Calculated properties

bct indium(0 0 1) surface, film thickness 9.1 Å by DFT (PBE) => work function 3.89 eV; vs measured: In (tetragonal, In type, I4/mmm): work function 4.08 eV